First-principles data

rhombohedral Hf5Ga2C3 [R-3m, No. 166] / r2SCAN / net magnetic moment μ 0.00 Bohr magnetons per atom
monoclinic LaBO3 [C2/c, No. 15] / r2SCAN+rVV10 / net magnetic moment μ 0.00 Bohr magnetons per atom
monoclinic Ta3Nb2Te [P21/c, No. 14] / r2SCAN / net magnetic moment μ 0.00 Bohr magnetons per atom
monoclinic Hf4Ta4GeSi8As3SeS3 [Cm, No. 8] / r2SCAN / net magnetic moment μ 0.00 Bohr magnetons per atom
monoclinic Zr3Sn7O20 [P2/c, No. 13] / HSE06 / net magnetic moment μ 0.00 Bohr magnetons per atom
Ga2W3Mo3Te6 [P-6] / r2SCAN+rVV10 / net magnetic moment μ 0.00 Bohr magnetons per atom
rhombohedral HgMn6O13 [R-3, No. 148] / r2SCAN+U (remark: the magnetic order is undecided) / net magnetic moment μ 0.90 Bohr magnetons per atom
PrClF2 [R-3m] / r2SCAN+rVV10 (remark: 4f moments left out) / net magnetic moment μ 0.00 Bohr magnetons per atom
orthorhombic CsZr4Si4Te4 [Cmmm, No. 65] / r2SCAN+rVV10 / net magnetic moment μ 0.00 Bohr magnetons per atom
monoclinic PbBe4Hf4Te4 [C2/m, No. 12] / r2SCAN+rVV10 / net magnetic moment μ 0.00 Bohr magnetons per atom
hexagonal Na2SO4 [P6222, No. 180] / r2SCAN+rVV10 / net magnetic moment μ 0.00 Bohr magnetons per atom
tetragonal AuAlTe2 [I-42d, No. 122] / r2SCAN+rVV10 / net magnetic moment μ 0.00 Bohr magnetons per atom
RbZn3GaS5 [C2/c] / r2SCANh / net magnetic moment μ 0.00 Bohr magnetons per atom
hexagonal NiTeO3 [P6322, No. 182] / r2SCAN+U / net magnetic moment μ 0.00 Bohr magnetons per atom
orthorhombic Sr8O7(O2) [Immm, No. 71] / r2SCAN / net magnetic moment μ 0.00 Bohr magnetons per atom
cubic PaW2 [Fd-3m, No. 227] / r2SCAN / net magnetic moment μ 0.00 Bohr magnetons per atom
rhombohedral NiPt2Ag [R-3m, No. 166] / r2SCAN / net magnetic moment μ 0.00 Bohr magnetons per atom
rhombohedral BeB2N2 [R-3m, No. 166] / r2SCAN+rVV10 / net magnetic moment μ 0.00 Bohr magnetons per atom
Ir6BeGa4Al [P4mm] / LDA / net magnetic moment μ 0.00 Bohr magnetons per atom
trigonal Se8S [P3121, No. 152] / r2SCAN / net magnetic moment μ 0.00 Bohr magnetons per atom
rhombohedral K2Y3BO4N2 [R-3m, No. 166] / r2SCAN / net magnetic moment μ 0.00 Bohr magnetons per atom
monoclinic PbSn3O8 [P2, No. 3] / r2SCAN / net magnetic moment μ 0.00 Bohr magnetons per atom
monoclinic Sb2Po3 [C2/m, No. 12] / r2SCAN+D4 / net magnetic moment μ 0.00 Bohr magnetons per atom
monoclinic K8FeW3O16 [P2/m, No. 10] / r2SCAN+U / net magnetic moment μ 0.00 Bohr magnetons per atom
monoclinic Bi4Mg3Te9 [C2/m, No. 12] / r2SCAN+rVV10 / net magnetic moment μ 0.00 Bohr magnetons per atom
Ti3SnO8 [C2/m] / HSE06 / net magnetic moment μ 0.00 Bohr magnetons per atom
hexagonal Fe2AlC [P63/mmc, No. 194] / r2SCAN / net magnetic moment μ 0.00 Bohr magnetons per atom
tetragonal LiCd2Al5Te10 [I-4, No. 82] / r2SCAN+rVV10 / net magnetic moment μ 0.00 Bohr magnetons per atom
tetragonal ZrSnSe [P4/nmm, No. 129] / r2SCAN / net magnetic moment μ 0.00 Bohr magnetons per atom
tetragonal Cu2WO4 [I41/amd, No. 141] / r2SCAN+U+rVV10 / net magnetic moment μ 0.00 Bohr magnetons per atom
orthorhombic LiTlZnO3 [C2221, No. 20] / r2SCAN+rVV10 / net magnetic moment μ 0.00 Bohr magnetons per atom
hexagonal Sc2ZrN3 [P63/mmc, No. 194] / r2SCAN / net magnetic moment μ 0.00 Bohr magnetons per atom